DFT results

## (O2)Bi2F6 (space group Cmce)
r2SCAN+rVV10 results
mh* (DOS): 2.7 m₀
VB effective density of states at room temperature: 1.1e+20 cm⁻³
separation of the two highest valence bands in the VBM spin channel: 0.17 eV